r²SCAN ΔSCF on r²SCAN+rVV10 geometries run on amorphous HfO2 with 6.7 F per nm², surface Hf atom (bonded to 5 O and F, and to C of the adsorbate; 3.3 Å below the adsorbate-free surface's top heavy atom) beside intact adsorbed AlMe3, coverage 0.84 per nm² (remark: its lab check passed, but had no case like this; one small patch, and a learned potential made the glass; the surface is metastable, as it has a lower form; less sure for a transition metal in a compound) finished: hafnium 4f7/2 core-electron binding energy shift (ΔCEBE) from the same level in the substrate = 0.78 eV, Hf 4f7/2 CLS in the initial-state approximation, relative to the substrate peak = 0.79 eV, Hf 4f7/2 final-state shift vs. the substrate line = -0.01 eV